Calculations on Mg4Ag5Sn in P4/mmm with r2SCAN meta-GGA yield a color coordinate L* of 91, a CIELAB a* (+ red, − green) of -2, a b* of 0.00 and a chroma C* of 2.

With r2SCAN meta-GGA, we obtain for SrRhPdGa2 in P4/nmm a color coordinate L* of 81, a CIELAB a* (+ red, − green) of 3, a b* of 4 and a chroma C* of 5.

Calculations on V5Mo in P-3m1 with r2SCAN meta-GGA yield a color coordinate L* of 79, a CIELAB a* (+ red, − green) of 0.00, a b* of 1 and a chroma C* of 1.

Calculations on Ta2Ru6C in Fm-3m with r2SCAN meta-GGA yield a color coordinate L* of 80, a CIELAB a* (+ red, − green) of -3, a b* of -8 and a chroma C* of 9.

With r2SCAN meta-GGA, we obtain for FeCo2Ni9 in P4/mmm a color coordinate L* of 86, a CIELAB a* (+ red, − green) of 1, a b* of 1 and a chroma C* of 1.

With r2SCAN meta-GGA, we obtain for RhPtGa4 in P4/mmm a color coordinate L* of 84, a CIELAB a* (+ red, − green) of 7, a b* of 24 and a chroma C* of 25.

With r2SCAN meta-GGA, we obtain for Ca2In9Sn in P4/mmm a color coordinate L* of 94, a CIELAB a* (+ red, − green) of 0.00, a b* of 2 and a chroma C* of 2.

Calculations on Mg4Pd2PtAu in R-3m with r2SCAN meta-GGA yield a color coordinate L* of 84, a CIELAB a* (+ red, − green) of 9, a b* of 3 and a chroma C* of 9.

With r2SCAN meta-GGA, we obtain for Sc5PtCu4 in P4/mmm a color coordinate L* of 70, a CIELAB a* (+ red, − green) of 8, a b* of 18 and a chroma C* of 20.

With r2SCAN meta-GGA, we obtain for La3YCu4 in P4/mmm a color coordinate L* of 74, a CIELAB a* (+ red, − green) of 2, a b* of -5 and a chroma C* of 6.

With r2SCAN meta-GGA, we obtain for CsCl-type PrZn a color coordinate L* of 79, a CIELAB a* (+ red, − green) of -1, a b* of 1 and a chroma C* of 1.

With r2SCAN meta-GGA, we obtain for MoAlB MAB phase in Cmcm a color coordinate L* of 73, a CIELAB a* (+ red, − green) of -1, a b* of -5 and a chroma C* of 5.

With r2SCAN meta-GGA, we obtain for MgHfNiIr in F-43m a color coordinate L* of 68, a CIELAB a* (+ red, − green) of 5, a b* of 0.00 and a chroma C* of 5.

Calculations on ScCrAs2 in R-3m with r2SCAN meta-GGA yield a color coordinate L* of 73, a CIELAB a* (+ red, − green) of -1, a b* of 2 and a chroma C* of 2.

Calculations on Ti2Zn in Cmcm with r2SCAN meta-GGA yield a color coordinate L* of 80, a CIELAB a* (+ red, − green) of -2, a b* of 4 and a chroma C* of 4.

Calculations on Fe15Ir in Pm-3m with r2SCAN meta-GGA yield a color coordinate L* of 78, a CIELAB a* (+ red, − green) of 0.00, a b* of 4 and a chroma C* of 4.